MACE-MPA-0 (machine-learned potential) gives HfCuSn in P63mc (+2% uniaxial strain along [1-100], other dimensions held) an energy relative to the unstrained cell of 4.873 meV/atom and a uniaxial stress, positive in tension of 4.050 GPa.
DFT-LDA predicts that Ga₂Se₂Te in I4₁md, No. 109 (+1.5% biaxial strain in the (100) plane) has an energy relative to the unstrained cell of 2.191 meV/atom and a mean in-plane stress, positive in tension of 0.835 GPa.
DFT (r2SCAN) gives Al₃As₂Sb in Imm2, No. 44 (+4.5% biaxial strain in the (010) plane) an energy relative to the unstrained cell of 43.08 meV/atom and a mean in-plane stress, positive in tension of 5.817 GPa.
SevenNet-0 (machine-learned potential) gives RbK₂ReO₄ in I4̄, No. 82 (+1.6% biaxial strain in the (001) plane, other dimensions held) an energy relative to the unstrained cell of 3.014 meV/atom and a mean in-plane stress, positive in tension of 1.306 GPa.
DFT (r2SCAN) predicts that RuGa₂ in Fddd, No. 70 (+2.25% biaxial strain in the (001) plane) has an energy relative to the unstrained cell of 11.97 meV/atom and a mean in-plane stress, positive in tension of 5.997 GPa.
r2SCAN+D4 gives CdZn4Se2Te3 in R3m (-1% uniaxial strain along [1-100]) an energy relative to the unstrained cell of 0.526 meV/atom and a uniaxial stress, positive in tension of -0.624 GPa.
DFT (PBEsol) gives Al₂AsSb in P3m1, No. 156 (-1% biaxial strain in the (0001) plane) an energy relative to the unstrained cell of 2.235 meV/atom and a mean in-plane stress, positive in tension of -1.384 GPa.
r2SCAN+D3(BJ) predicts that 1T-HfS₂ in P3̄m1, No. 164 (+2% uniaxial strain along [1-100]) has an energy relative to the unstrained cell of 3.834 meV/atom and a uniaxial stress, positive in tension of 2.857 GPa.
PET-OMat-S (machine-learned potential) gives GaAl₃N₄ in R3̄m, No. 166 (+1.5% uniaxial strain along [1-100]) an energy relative to the unstrained cell of 2.667 meV/atom and a uniaxial stress, positive in tension of 6.437 GPa.
GFN1-xTB (tight binding) predicts that Ag₄Cl₃Br in I4̄2m, No. 121 (+0.75% uniaxial strain along [001]) has an energy relative to the unstrained cell of 0.047 meV/atom and a uniaxial stress, positive in tension of 0.070 GPa.
SevenNet-0 (machine-learned potential) predicts that layered hexagonal MgMoN₂ (+4.5% shear strain between [0001] and [11-20]) has an energy relative to the unstrained cell of 5.815 meV/atom and a shear stress of 4.250 GPa.
rev-vdW-DF2 gives 2H-WS2 in P63/mmc (+3% uniaxial strain along [11-20]) an energy relative to the unstrained cell of 10.40 meV/atom and a uniaxial stress, positive in tension of 6.082 GPa.